tetragonal Al3Ru2 (I4/mmm, #139), Os2Al3 structure, sheared on the (010) plane in the [100] direction, all other stresses zero; r²SCAN; separation of the ruthenium–aluminum neighbours most extended by the load when sheared to 0% strain 2.512 Å; separation of the ruthenium–aluminum neighbours most extended by the load when sheared to 1.4% strain 2.525 Å; separation of the ruthenium–aluminum neighbours most extended by the load when sheared to 3.5% strain 2.546 Å; separation of the ruthenium–aluminum neighbours most extended by the load when sheared to 7% strain 2.584 Å; separation of the ruthenium–aluminum neighbours most extended by the load when sheared to 10.5% strain 2.624 Å; separation of the ruthenium–aluminum neighbours most extended by the load when sheared to 14% strain 2.668 Å